* gaseous RhH(acac)Cl(CO), acac: acetylacetonate: ωB97X-D3(BJ) dipole moment 5.93 D
* amorphous In-Ga mixed oxide with a molar In-to-Ga ratio of 1:5, O atom (bonded to 3 Ga at 1.85 to 1.95 Å), defect-free, quenched sample 2: r2SCAN with semicore states (remark: such values missed their lab check; a learned potential made the glass) ¹⁷O C_Q 5.70 MHz
* gas-phase reaction Si(OMe)4 + H2S → Si(OMe)3(SH) + MeOH: transition-state theory on PBE0-D3(BJ) (remark: not checked against measurements; the barrier from the reactants' complex may be much higher) log10 of the pseudo-first-order rate coefficient (s⁻¹) at 200 °C under 100 Pa of the co-reactant -10.9, log10 of the pseudo-first-order rate coefficient (s⁻¹) at 300 °C under 100 Pa of the co-reactant -8.6, log10 of the pseudo-first-order rate coefficient (s⁻¹) at 400 °C under 100 Pa of the co-reactant -7.0
* alpha-aluminum(III) oxide in R-3c, no. 167, Si_{Al} defect, charge -1, no free-carrier scattering, 1e20 defects/cm³: PBEsol (partly with r2SCAN force constants) + T-matrix and Boltzmann transport (remark: the same calculation in r2SCAN missed its lab check on dopants that give free carriers; rough, as a distortion around the defect is nearly unstable) mean inverse phonon lifetime at 2 THz from the defect mass difference alone 0.00014 ns⁻¹, mean inverse phonon lifetime at 3 THz from the defect mass difference alone 0.00075 ns⁻¹, mean inverse phonon lifetime at 4 THz from the defect mass difference alone 0.0027 ns⁻¹, mean inverse phonon lifetime at 6 THz from the defect mass difference alone 0.024 ns⁻¹, mean inverse phonon lifetime at 8 THz from the defect mass difference alone 0.14 ns⁻¹, mean inverse phonon lifetime at 12 THz from the defect mass difference alone 0.22 ns⁻¹
* NF3 on fluorinated monoclinic HfO2(-111) with 18.3 F/nm², coverage 0.76 per nm², intact: HSE06-D3//r2SCAN+rVV10 (remark: not checked against measurements; the surface is metastable, as it has a lower form) adsorption energy, negative when adsorption is favourable -0.22 eV
* gaseous Ir(SiH3)(CO)3, name: tricarbonyl(silyl)iridium: binary-encounter-Bethe (BEB) theory on Hartree-Fock orbitals with an ωB97M-V threshold (remark: not checked against measurements; Hartree-Fock's electronic state may differ from DFT's) maximum of the total ionization cross section σ_ion(E) for electron collisions 17.2 Å², electron impact energy at maximum σ_ion 81 eV
* dissociative ionization of gaseous RuH(CO)3 to RuH(CO)2⁺ + CO + 2e⁻ by electron impact: r2SCAN-D4//ωB97X-D3(BJ) (remark: not checked against measurements) 0 K thermochemical limit for the reaction 9.28 eV
* gas-phase reaction ScCl3 → ScCl2 + Cl: ωB97M(2)//PBE0-D3(BJ) (remark: not checked against measurements) ΔH_298K of reaction 494.6 kJ mol⁻¹